r2SCAN+rVV10 with HSE06 band edges run on Mo2C(010) [Pbcn] contact on Ta2O5(110) [C2/c] (remark: this method failed a lab check: a barrier's change between two metals on one substrate) finished: n-type SBH = 0.84 eV, p-type SBH = 3.85 eV